DFT results

BaSrZr$_2$O$_6$ (barium strontium zirconium oxide) (Amm2, No. 38), +2.4% uniaxial deformation along [001], cell otherwise fixed / HSE06 / theoretical band gap 4.78 eV
monoclinic zirconium(IV) oxide, (010) biaxial strain, ε = -1.5% / rSCAN / theoretical band gap 4.08 eV; vs experimental value: unstrained ZrO2 (monoclinic, P21/c): band gap = 5.83 eV (direct)